| Compound | System | Theory | Remark | Change in the supercell dipole moment along the outward surface normal from the pre-reaction surface to the TS [e Å] |
|---|---|---|---|---|
| low-cristobalite SiO2(101) carrying 4.9 single (Q³) SiOH groups per 100 Å² | reaction O-BCl2* + N2H4 → O-BCl(NHNH2)* + HCl (co-reactant's ligand exchange; following O-H* + BCl3 → O-BCl2* + HCl; the grafted B is bonded to one O of the surface), simulation box cross-sectional area: 1.63 nm2 | r²SCAN+rVV10 | the saddle covers only part of the step | 0.24 |